ZrHf₄Se₉Te (space group P3m1) by vdW-DF-cx (remark: doubtful: it includes the strain energy of another functional's geometry) => ΔEf -1.35 eV atom⁻¹
FeBi₂ScO₆ (space group R3), -1.5% uniaxial deformation along [0001] by HSEsol (remark: not the ground state) => magnetization M 0.50 μB per atom
ordered Ge₀.₃Si₀.₇ (space group R3m), at a pressure of 1.5 GPa by PBE => length of lattice vector a 3.907 angstrom, lattice parameter c 47.81 angstrom, density 3.267 g/cm3, average nearest-neighbor distance 2.376 angstrom, shortest bond length from Si to its first coordination sphere 2.354 angstrom, maximum first-shell Si–neighbour separation r_max 2.413 angstrom
CuPt-ordered In2AsSb (space group R3m) by PBE => mean atomic volume 33.5 Å3/atom
ordered HgSe₀.₈Te₀.₂ (space group I4̄m2), +1% uniaxial deformation along [001] by LDA => mean atomic volume 29.3 Å3/atom
Zn₃CdS₃Se (space group P3m1) by PBEsol => density 4.718 g/cm3, average nearest-neighbor distance 2.351 angstrom, length of lattice vector a 3.904 angstrom, lattice parameter c 12.90 angstrom, average distance from the Cd site to its 4 nearest neighbors 2.507 angstrom
WP (space group Fm-3m) by r2SCAN => ΔEf 0.45 eV atom⁻¹
cubic perovskite BiAlO₃, at a pressure of 2.5 GPa by r2SCAN (remark: doubtful) => hole eff. mass (directional harmonic avg.) 1.200 m_0
ordered SnS₀.₅Te₀.₅, 2D sheet, ε_biax = +2% in plane by PBE => EA 3.53 eV
AlGaIn₂Sb₄ (space group Pm), +1.6% biaxial (100) strain at constant perpendicular cell length by PET-OMAD-S (machine-learned potential) => E_strained − E_unstrained 4.839 meV atom⁻¹, average of the two in-plane principal stresses (tension taken as positive) 1.481 GPa
Ge₂N₂O (space group Cmc2₁), -1.2% uniaxial deformation along [001] by PBE => maximum first-shell Ge–neighbour separation r_max 1.849 angstrom, average transverse strain 0.137 %
Zn₄MgS₃Se₂ (space group R3m), -1.2% uniaxial deformation along [11̄00] by AM05 => calculated minimum direct band gap 1.613 eV
ZnSnO3 (space group R3c), -3.6% biaxial strain in the (0001) plane by rev-vdW-DF2 => calculated E_gap 1.07 eV; vs measured: unstrained ZnSnO3 (R3c): band gap = 3.4 eV
AlGaPSb (space group R3m), -2.25% biaxial (0001) strain at constant perpendicular cell length by rSCAN => calculated E_gap 0.00 eV
LaAu₃SiAl (space group P2/m), -4.5% uniaxial deformation along [100] by PBE => length of lattice vector a 5.160 angstrom, unit-cell edge length b 4.524 angstrom, lattice parameter c 5.662 angstrom, density 10.99 g/cm3, average nearest-neighbor distance 2.753 angstrom, shortest bond length from La to its first coordination sphere 3.155 angstrom
Ta₃RuO₈ (space group Cmmm) by SCAN => calculated E_gap 0.00 eV